## Cu1 P1 Pd1 (F-43m)
vdW-DF-cx results
formation energy per atom: -0.16 eV per atom

## Mo3 Nb1 Pt1 Ta3 (Pmmm)
r2SCAN+D3(BJ)-ATM results
formation energy per atom: -0.30 eV per atom

## Ba1 Y1 (P-6m2)
PET-OMat-S (machine-learned potential) results
formation energy per atom: 0.28 eV per atom

## Bi2 Te5 (C2/m)
rev-vdW-DF2 results
formation energy per atom: -0.04 eV per atom

## MgScNO (Pmma)
GGA-PBEsol results
formation energy per atom: -2.25 eV per atom

## NaInCl4 (sodium tetrachloroindate) (I-4)
HSE results
remark: doubtful: it relaxed to a cell whose proportions differ from the given one's by over 8%
formation energy per atom: -1.45 eV per atom

## S1 Te1 V1 (P-6m2)
SevenNet-0 (machine-learned potential) results
remark: doubtful: it includes the strain energy of another functional's geometry
formation energy per atom: -0.55 eV per atom

## B1 N3 Ti4 (R-3m)
PET-OMAD-S (machine-learned potential) results
formation energy per atom: -1.61 eV per atom

## Ca2 O8 Sn3 (C2/m)
DFT-LDA results
formation energy per atom: -2.51 eV per atom

## Cu4TiTe2S2 (Fmm2)
r2SCAN+SOC results
formation energy per atom: -0.51 eV per atom

## Nb1 Sb1 V2 (Ama2)
GGA-PBEsol results
formation energy per atom: -0.25 eV per atom

## Zr3TiC (Pm-3m)
GGA-PBEsol results
formation energy per atom: -0.24 eV per atom

## Co2 Mo3 Ni1 (P-6m2)
r²SCAN results
formation energy per atom: 0.30 eV per atom

## C1 Li1 Ti2 (R3m)
rev-vdW-DF2 results
formation energy per atom: -0.37 eV per atom

## K2SrMgBi2 (P-4m2)
r²SCAN results
formation energy per atom: -0.71 eV per atom

## Ga1 In2 Se3 (C2/m)
vdW-DF2 results
formation energy per atom: -0.51 eV per atom

## In7As6Sb (R3m)
PET-OMAD-S+D3(BJ) (machine-learned potential) results
formation energy per atom: -0.10 eV per atom

## Cs3 F1 O4 S1 (P-43m)
GGA-PBEsol results
formation energy per atom: -2.10 eV per atom

## Ag1 F2 Na1 (P6_3/mmc)
r2SCAN+rVV10 results
formation energy per atom: -2.10 eV per atom

## Ca1 Zn3 (Pm-3m)
HSE results
formation energy per atom: -0.05 eV per atom

## Al3 Mg1 O1 (Pm-3m)
DFT-LDA results
formation energy per atom: -0.43 eV per atom

## NbMo2SiC4 (P3m1)
optB86b-vdW results
formation energy per atom: 0.12 eV per atom

## AlGaP2Te6Se2 (P1)
r2SCAN+D3(BJ)-ATM results
formation energy per atom: -0.16 eV per atom

## B1 Ba2 Cl1 O3 (P-3m1)
GGA-PBEsol results
formation energy per atom: -2.86 eV per atom

## Au2 Cu2 In2 Pd1 Pt1 (C222)
HSE results
formation energy per atom: -0.35 eV per atom

## ordered Rb0.25K0.75IBr0.5Cl0.5 (P1)
GGA-PBEsol results
formation energy per atom: -1.37 eV per atom

## O4 P1 Rb2 Tl1 (I-42m)
r²SCAN results
formation energy per atom: -2.03 eV per atom

## ordered BeGeP0.5As1.5 (C2)
r²SCAN results
formation energy per atom: -0.27 eV per atom

## Cr1 Ir1 Te1 (Cmcm)
r2SCAN+D3(BJ) results
formation energy per atom: -0.17 eV per atom

## VPO5 (vanadium oxyphosphate) (P4/nmm)
vdW-DF2 results
formation energy per atom: -2.33 eV per atom
experiment: VPO5 (phase not stated): formation enthalpy -1658.5 kJ/mol, or -2.4556 eV/atom (298 K)

## Cu1 Mg1 Nb1 Ni1 (F-43m)
HSE results
remark: doubtful: it includes the strain energy of another functional's geometry
formation energy per atom: -0.01 eV per atom

## ordered RbMg0.5Cd0.5F3 (Fm-3m)
WC results
formation energy per atom: -3.00 eV per atom